First-principles data

Compound; Symmetry; System; Functional; Electron-phonon coupling constant λ; Electron mean free path λ (300 K) [nm]
cubic Laves phase Ir2Lu; -; -; PBEsol; 0.415; 3.413
TiMoCu; P4/nmm; +0.75% biaxial strain in the (100) plane; r2SCAN; 0.264; 9.812